Sc₃AgSb₂Te₂ (No. 160) by r²SCAN → atomic volume 27 Å3/atom
Li₈Cd₄InSn₂SbTe₁₆ (No. 115) by r2SCAN+rVV10 → atomic volume 32 Å3/atom